Calculated properties

## a-Ga-Zn-O (cation ratio Ga:Zn = 1:1), Ga atom (bonded to 4 O; 3.82 Å from the defect) at an O vacancy holding two H (charge 0; as two H on metals; the missing O was bonded to 1 Ga and 2 Zn; nearest metals Ga at 1.8 Å, Zn at 2.0 Å, Zn at 2.1 Å, Zn at 2.8 Å and Zn at 3.7 Å)
r2SCAN meta-GGA results
remark: such values missed their lab check; a learned potential made the glass; the sign means little, as η is near 1
⁷¹Ga QCC (C_Q): 13.6 MHz
quadrupolar asymmetry: 0.95

## a-In-Ga-O (cation ratio In:Ga = 1:5), Ga atom (bonded to 5 O; 3.71 Å from the defect) at interstitial H (charge +1; as a hydroxyl; nearest metals Ga at 2.4 Å, Ga at 2.5 Å, Ga at 2.7 Å, Ga at 2.7 Å and In at 3.5 Å)
HSE06 on r²SCAN geometries results
remark: such values missed their lab check; a learned potential made the glass; includes a lasting rearrangement of the glass
⁷¹Ga QCC (C_Q): -21.8 MHz

## a-In-Ga-O (cation ratio In:Ga = 1:2), Ga atom (bonded to 5 O; 3.12 Å from the defect) at interstitial H (charge -1; as H on metal; nearest metals Ga at 1.7 Å, In at 2.1 Å, Ga at 2.5 Å, Ga at 3.1 Å and Ga at 3.4 Å)
HSE06 on r²SCAN geometries results
remark: such values missed their lab check; a learned potential made the glass; usually not the lowest form at this charge
⁷¹Ga QCC (C_Q): 15.9 MHz

## a-In-Ga-O (cation ratio In:Ga = 2:1), Ga atom (neighbours O at 1.80, 1.84, 1.86 and 1.94 Å; nearest metal In at 3.11 Å; 3.66 Å from the defect) at an O vacancy (charge +2; the missing O was bonded to 4 In; nearest metals In at 1.8 Å, In at 2.3 Å, In at 2.5 Å, In at 2.8 Å and Ga at 3.5 Å)
HSE06 on r²SCAN geometries results
remark: such values missed their lab check; a learned potential made the glass; includes a lasting rearrangement of the glass
⁷¹Ga QCC (C_Q): -21.0 MHz
quadrupolar asymmetry: 0.82

## a-Ga-Zn-O (cation ratio Ga:Zn = 2:1), Ga atom (bonded to 4 O at 1.82 to 1.90 Å), non-defective cell, melt-quench realization 3
HSE06 on r²SCAN geometries results
remark: such values missed their lab check; a learned potential made the glass
⁷¹Ga QCC (C_Q): -17.1 MHz

## non-crystalline Ga2O3, Ga atom (bonded to 4 O; to 5 O without the defect; 2.30 Å from the defect) at an O vacancy with one H 3.0 Å away (charge -1; as H on metal; the missing O was bonded to 3 Ga; the metals nearest to the vacant site are Ga at 1.5 Å, Ga at 1.8 Å, Ga at 2.3 Å, Ga at 3.2 Å and Ga at 3.5 Å)
HSE06 on r²SCAN geometries results
remark: such values missed their lab check; a learned potential made the glass; metals trap two of the electrons
⁷¹Ga QCC (C_Q): 40.8 MHz

## a-Ga-Zn-O (cation ratio Ga:Zn = 5:1), Ga atom (bonded to 5 O; 3.18 Å from the defect) at an O vacancy (charge 0; the missing O was bonded to 2 Ga and 1 Zn; nearest metals Ga at 1.4 Å, Ga at 1.6 Å, Zn at 2.3 Å, Ga at 2.8 Å and Ga at 3.2 Å)
r2SCAN meta-GGA results
remark: such values missed their lab check; a learned potential made the glass
⁷¹Ga QCC (C_Q): -11.3 MHz
quadrupolar asymmetry: 0.49

## a-InGaZnO (In:Ga:Zn = 1:4:1), Ga atom (with a share of the trapped electrons; neighbours O at 1.91, 1.93, 1.93 and 2.32 Å; nearest metal Ga at 2.59 Å; 1.78 Å from the defect) at an O vacancy (charge 0; the missing O was bonded to 3 Ga and 1 Zn; nearest metals Ga at 1.4 Å, Ga at 1.8 Å, Ga at 2.4 Å, Zn at 2.5 Å and Ga at 3.7 Å)
r2SCAN meta-GGA results
remark: such values missed their lab check; a learned potential made the glass; the sign means little, as η is near 1
⁷¹Ga QCC (C_Q): 19.1 MHz
quadrupolar asymmetry: 0.91

## a-In-Ga-O (cation ratio In:Ga = 1:1), Ga atom (neighbours O at 1.85, 1.86, 2.04 and 2.12 Å; H at 1.67 Å; nearest metal Ga at 3.10 Å; 1.67 Å from the defect) at an O vacancy holding two H (charge +2; as one H on metal and a hydroxyl; the missing O was bonded to 2 In and 2 Ga; nearest metals Ga at 2.0 Å, In at 2.3 Å, Ga at 2.3 Å, In at 3.0 Å and In at 3.3 Å)
HSE06 on r²SCAN geometries results
remark: such values missed their lab check; a learned potential made the glass; the sign means little, as η is near 1
⁷¹Ga QCC (C_Q): 26.6 MHz
quadrupolar asymmetry: 0.93

## amorphous In-Ga-Zn oxide (In:Ga:Zn = 2:3:1), Ga atom (bonded to 4 O; to 5 O without the defect; 3.51 Å from the defect) at interstitial H (charge -1; as H on metal; nearest metals Zn at 1.6 Å, Ga at 1.7 Å, Ga at 3.2 Å, Ga at 3.5 Å and Zn at 3.6 Å)
r2SCAN meta-GGA results
remark: such values missed their lab check; a learned potential made the glass; usually not the lowest form at this charge
⁷¹Ga QCC (C_Q): -30.1 MHz
quadrupolar asymmetry: 0.48